First-principles data

[transition-state theory on rev-vdW-DF2//r²SCAN+rVV10 (no better than guessing on published processes)] bare TiN(100) versus amorphous Al2O3 with 7.2 OH per nm², initial uptake of bis(tert-butylimido)bis(dimethylamido)molybdenum after the inhibitor pyridine (100 Pa; a full layer wherever it stays), precursor at 10 Pa (remark: this method missed its lab check on sticking probabilities; first steps on ideal surfaces, not a film's selectivity; one patch of a glass that a learned potential made; the slab has a lower form; this approach missed its lab check on selectivity; uptake on TiN(100) may be too low): log₁₀ of the uptake selectivity ratio, TiN(100) over Al₂O₃, at 150 °C = -54.7